compound; symmetry; theory; reflectance (589 nm) [%]; n at 589 nm; extinction coefficient at 589 nm; n at 193 nm; extinction coefficient at 193 nm
In₂B₂Al₃As₇; R3m; PBEsol; 36.78; 3.950; 0.700; 1.150; 2.597